Calculated properties

r2SCAN molecular dynamics predicts that one impact of a neutral 25 eV Xe atom on reconstructed amorphous SiO2 with F (polar angle 0°, aim 0.1 Å from highest Si, trajectory clearing F at 0.8 Å above the top by 0.89 Å and Si at 0.4 Å below the top by 0.10 Å, T_slab = 0 K) (remark: one trajectory, not a mean; a learned potential made the glass) has a maximum depth d_max of Xe below the topmost host atom (negative above it) of -0.06 Å, a shortest distance reached between the projectile and any fluorine atom of 2.07 Å, a shortest distance reached between the projectile and any oxygen atom of 2.23 Å and a shortest distance reached between the projectile and any silicon atom of 2.03 Å.